Calculations on the (110) surface of Ti2V2GaS8 (space group Imm2) (4.8 Å film) with HISS yield a theoretical energy band gap of 1.78 eV.
Calculations on neutral V$_{\mathrm{Pd}}$ (site 2 of 2) in orthorhombic Nb$_{12}$Pd$_{3}$In (space group Pmmm) (32-site supercell, all Δμ = 0 relative to the elemental phases) with r2SCAN yield a formation energy E$_{f}$ of 3.87 eV.
Calculations on Zr2TiS4Se2 (space group Cm) with r²SCAN+D3(BJ) yield a volume of 22.5 A^3/atom.
With PBEsol, we obtain for a (1 0 0)-oriented tetragonal HoVO$_{4}$ surface (space group I4$_{1}$/amd) (thickness t = 3.6 Å) an ionization potential of 6.23 eV.
Calculations on tetragonal Fe$_{2}$PtPdNi$_{2}$ (space group P4/mmm) with SevenNet-l3i5 (machine-learned potential) yield a formation energy per atom of -0.08 eV/atom.
Calculations on monoclinic CuAgSi$_{4}$P$_{6}$ (space group Cm) with PBEsol yield a bulk modulus of 100 GPa.
Calculations on tetragonal SrZn$_{11}$ (space group I4$_{1}$/amd) with optB88-vdW (remark: doubtful: it includes the strain energy of another functional's geometry) yield a formation energy per atom of -0.23 eV/atom.
With r2SCAN, we obtain for monoclinic Ti$_{4}$CoAl$_{3}$ (space group Cm) a minimum atomic pair distance r$_{min}$ of 2.543 Å.
Calculations on a sheet of NiTa2Se6 (space group C2/m) (1 layer) with HSE06+D3(BJ) (remark: doubtful: it includes the strain energy of another functional's geometry) yield a formation energy per atom of -0.62 eV/atom.
With r2SCAN, we obtain for As$_{\mathrm{S}}$ (site 6 of 7) in a sheet of Hf$_{5}$S$_{7}$Se$_{3}$ (on 1 of 14 sublattice sites) a WF of 6.20 eV.
Calculations on a (11$\bar{2}$0)-oriented hexagonal KZnSb surface (space group P$\bar{6}$m2) (thickness t = 9.0 Å) with r²SCAN+SOC yield a theoretical energy band gap of 1.18 eV.
With HSE06, we obtain for the (110) surface of Ta3WMn2 (space group P4/mmm) (8.7 Å film) (remark: doubtful: it includes the strain energy of another functional's geometry) a surface formation energy of 3.39 J/m².
With PBEsol, we obtain for N$_{\mathrm{O}}$ (site 8 of 9) in monoclinic Pb$_{3}$ZrTi$_{2}$O$_{9}$ (space group Pm) (5.56% N-doped) a theoretical widest band gap in the vicinity of the Fermi level of 1.714 eV and a theoretical gap between the highest occupied and lowest unoccupied levels of 0.000 eV.
With r2SCAN, we obtain for Si$_{\mathrm{Ga}}$ (site 5 of 5) in trigonal InGa$_{5}$As$_{4}$Sb$_{2}$ (space group P3m1) (on 1 of 15 sublattice sites) a lattice constant a of 4.183 Å, a c lattice constant of 20.42 Å, an avg. dopant–NN distance (4 neighbors) of 2.529 Å and a relative change in volume per atom of 0.191 %.
Calculations on a (0 1 0)-oriented monoclinic Y$_{2}$Rh$_{2}$Zn surface (space group C2/c) (thickness t = 10.6 Å) with PBEsol yield a surface formation energy of 1.56 J/m².
Calculations on a (10$\bar{1}$0)-oriented hexagonal Pd$_{6}$SiSb$_{2}$ surface (space group P$\bar{6}$2m) (thickness t = 18.1 Å) with HSE06 yield a density of states within about 0.2 eV of the Fermi energy of 0.234 states/eV per atom.